First-principles data

* cubic NaAgO (F-43m, no. 216): GGA-PBE (remark: without LO-TO splitting) highest optical phonon frequency at Γ 224 cm⁻¹